- α-europium(III) molybdate, neutral Mo-site vacancy, at the Mo-rich extreme: DFT (r2SCAN) formation energy 8.08 eV
- (110)-oriented GdLi3N2 surface [Ia-3]: DFT (r2SCAN) surface energy 1.15 J/m²
- LiMg4CrF12 [P21212], (310) surface: DFT (r2SCAN) adsorption energy of H2O by the try's functional -1.79 eV
- Bi2Se5Sn2 [P21/m]: r²SCAN+rVV10 net magnetic moment 0.00 μB per atom
- FeO4Zn3 [Pmn21]: r²SCAN+U net magnetic moment 0.00 μB per atom
- Ca3(AsO4)2 [C2/c]: DFT (r2SCAN) bulk modulus 98 GPa
- AsGaO3 [P6322]: DFT (r2SCAN) density 4.62 g/cm³, energy above competing phases 25 meV/atom, cohesive energy 4.50 eV/atom
- Cu16ZnGa15Se16S15At [P1]: r²SCANh volume 20.5 Å³ per atom
- OsBeSi [Pnma], (100) surface: DFT (r2SCAN) surface energy 1.52 J/m²
- LiHg2InS4 [I-4], (110) surface: DFT (r2SCAN) surface energy 0.44 J/m²
- Sr2Ca(SO4)F4 [Pmma], (021) surface: DFT (r2SCAN) ionization potential 6.41 eV
- CoNi2 [P63/mmc]: DFT (r2SCAN) formation energy 0.01 eV per atom
- CsN2Ta [I-42d]: r²SCAN+rVV10 formation energy -1.17 eV per atom
- In6IrO12 [R-3]: DFT (r2SCAN) volume 12.2 Å³ per atom
- AlMoSi [Fdd2]: BEEF-vdW calculated band gap 0.00 eV
- ordered Hg0.25Zn0.75Se0.75S0.25 [Cm]: r²SCAN+rVV10 shear modulus 25 GPa, Young's modulus 67 GPa